Simulation summary

We ran PBE+D4 on AlGa [R-3m, #166] (-3% biaxial strain in the (0001) plane) (remark: doubtful: the k-mesh, or the interpolation on it, may be too coarse) and found that its strain energy Es is 2.091 meV per atom and its ⟨σ∥⟩ (tension positive) is -1.043 GPa.

When tetragonal InLiO2 (+2.4% biaxial strain in the (001) plane, other dimensions held) is calculated with DFT (PBEsol), the strain energy Es is 11.13 meV per atom and the ⟨σ∥⟩ (tension positive) is 6.802 GPa.

When Ba2H3NO6 [P-62m, #189] (-1% uniaxial strain along [0001]) is calculated with PBE+D4, the strain energy Es is 0.338 meV per atom and the longitudinal stress in uniaxial tension (+) or compression (−) is -0.807 GPa.

We ran PET-OMat-S (machine-learned potential) on FeMnLi2O4 [P2, #3] (-0.75% uniaxial strain along [010]) and found that its strain energy Es is 0.255 meV per atom and its longitudinal stress in uniaxial tension (+) or compression (−) is -1.123 GPa.

We ran DFT (LDA) on tetragonal CdCu2GeSe4 (-2.4% biaxial strain in the (001) plane) and found that its strain energy Es is 6.476 meV per atom and its ⟨σ∥⟩ (tension positive) is -1.988 GPa.

When Ti3ZrO8 [Cm, #8] (-3% biaxial strain in the (100) plane, other dimensions held) is calculated with DFT (PBE), the strain energy Es is 30.26 meV per atom and the ⟨σ∥⟩ (tension positive) is -12.56 GPa.

When GaIn3Te2Se2 [P3m1, #156] (+2.4% biaxial strain in the (0001) plane, other dimensions held) is calculated with DFT (LDA), the strain energy Es is 8.767 meV per atom and the ⟨σ∥⟩ (tension positive) is 1.841 GPa.

When Sn2SSe3 [P-3m1, #164] (+0.5% biaxial strain in the (0001) plane) is calculated with PBE+D3, the strain energy Es is 0.454 meV per atom and the ⟨σ∥⟩ (tension positive) is 0.561 GPa.

When Cr2NbHf2N5 [R3m, #160] (-2% biaxial strain in the (0001) plane) is calculated with MACE-MPA-0 (machine-learned potential), the strain energy Es is 10.59 meV per atom and the ⟨σ∥⟩ (tension positive) is -8.244 GPa.

We ran PET-OMAD-S+D3(BJ) (machine-learned potential) on Sr2IrVO6 [I4/m] (+2% biaxial strain in the (110) plane) and found that its strain energy Es is 10.11 meV per atom and its ⟨σ∥⟩ (tension positive) is 7.024 GPa.

We ran PET-OMat-S+D3(BJ) (machine-learned potential) on TiSn2SSe5 [P3m1] (+1.5% uniaxial strain along [11-20]) and found that its strain energy Es is 1.501 meV per atom and its longitudinal stress in uniaxial tension (+) or compression (−) is 1.308 GPa.

When B2 NiAl [Pm-3m] (+1.5% biaxial strain in the (001) plane) is calculated with DFT (PBEsol) (remark: doubtful), the strain energy Es is 2.095 meV per atom.

When V2HfTa2C5 [Immm] (+0.8% biaxial strain in the (010) plane) is calculated with DFT (r2SCAN), the strain energy Es is 2.939 meV per atom and the ⟨σ∥⟩ (tension positive) is 5.426 GPa.

When Hg5S3SeTe [R3m] (-4.5% biaxial strain in the (0001) plane, other dimensions held) is calculated with DFT (PBEsol), the strain energy Es is 46.76 meV per atom and the ⟨σ∥⟩ (tension positive) is -6.461 GPa.

When orthorhombic TiBaO3 (+3% biaxial strain in the (001) plane, other dimensions held) is calculated with rigid-ion Morse (force field) (remark: doubtful), the strain energy Es is 26.36 meV per atom and the ⟨σ∥⟩ (tension positive) is 10.22 GPa.

We ran PET-OMat-S (machine-learned potential) on TiSnBa2O6 [P4/mmm, #123] (+1.5% biaxial strain in the (001) plane) and found that its strain energy Es is 5.301 meV per atom and its ⟨σ∥⟩ (tension positive) is 3.984 GPa.